Simulation summary

At the DFT-HSE06 level, interstitial O near the interface of Al2O3 on Ge(001) (0.1 Å into the amorphous Al2O3 from interface 2, the lower (001) face of Ge against Al2O3, bonded to 1 Al + 2 Ge at charge 0, bonded to 2 Ge at charge -2) (remark: one site in one model; a metastable level; includes a wider rearrangement of the stack; its rebonding leaves an atom further out short of a bond; the defect moves or rebonds away from this site; not converged with the cell's size; this method missed its lab check) shows an energy level above the valence band of germanium for a vertical change of charge state from -1 to -2 of 0.66 eV, a reorganisation energy released in charge state -2 after vertical charge transition from -1 of 0.21 eV and a ΔQ = (Σ mi ΔR_i²)^½ between charge states -1 and -2 of 3.0 amu^½ Å. According to DFT-HSE06, H interstitial near the Ge(001) interface with HfO2 (0.2 Å into the amorphous HfO2 from interface 1, the upper (001) face of Ge against HfO2, bonded to 1 O at charge +1, bonded to 1 O at charge -1) (remark: one site in one model; a metastable level; includes a wider rearrangement of the stack; the H stays a proton, with its electrons on the stack's own atoms; this method missed its lab check) has an energy level above the valence band of germanium for a vertical change of charge state from 0 to -1 of 0.62 eV, a reorganisation energy released in charge state -1 after vertical charge transition from 0 of 0.22 eV and a ΔQ = (Σ mi ΔR_i²)^½ between charge states 0 and -1 of 4.5 amu^½ Å.